Simulation summary

Compound	Space group	Case	Method	Remark	Result
Ti3Ta3C2N4	P3m1	-	MACE-MPA-0 (machine-learned potential)	-	volume per atom 10.3 Å^3/atom
CdHgSe2	Cm, No. 8	on the lattice of HgCdS2	DFT-PBEsol	without LO-TO splitting	highest Γ-point phonon frequency 237 cm-1